Simulation summary

crystal, system, functional, remark, flat-lying to heaped or upright conversion energy [eV]
In_4 cluster on the clean TaC(100) surface, non-reacted adsorption configuration, PBEsol, the same calculation in r2SCAN+rVV10 missed its lab check, 1.16
Sb_6 cluster on the clean wurtzite ZnO(10-10) surface, non-reacted adsorption configuration, r2SCAN+rVV10, "this method missed its lab check; a larger cell may hold a lower, longer shape; the flat form isn't level", 0.01
a 5-atom Re cluster on Ag(111), unreacted with the surface, RPBE, the same calculation in r2SCAN+rVV10 missed its lab check; rests on an intact structure that is metastable against reacting with the surface; the flat form isn't level, -1.03
"Ni_n cluster (n = 6) on silylated α-cristobalite SiO2(101) (OSiMe3 coverage 2.4 nm⁻², OH coverage 2.4 nm⁻²)", non-reacted adsorption configuration, HSE06+D3(BJ)//r2SCAN+rVV10, "the same calculation in r2SCAN+rVV10 missed its lab check; may include a change of the surface itself; an atom lies within the surface; rests on an intact structure that is metastable against reacting with the surface; the program warned about an electronic state; the flat form may be barely stable, or a saddle; the flat form isn't level", -0.96
Co_4 on θ-TaN(0001) terminated by 1 ML NH at the next N sites, non-reacted adsorption configuration, r2SCAN+rVV10, this method missed its lab check; rests on an intact structure that is metastable against reacting with the surface; the program warned about an electronic state; the slab's magnetism may be an artefact; an idealized termination, -0.40
6-atom Mg nanocluster on bare Si-Co-Si-terminated CoSi2(111), non-reacted adsorption configuration, RPBE, "the same calculation in r2SCAN+rVV10 missed its lab check; a larger cell may hold a lower, longer shape", 0.11
Re_4 cluster on the clean ZrN(100) surface, non-reacted adsorption configuration, RPBE, the same calculation in r2SCAN+rVV10 missed its lab check, 0.90
Zn_6 cluster on an h-BN monolayer, non-reacted adsorption configuration, RPA@PBEsol//r2SCAN+rVV10, "a larger cell may hold a lower, longer shape; not checked against measurements; its convergence wasn't tested", -0.22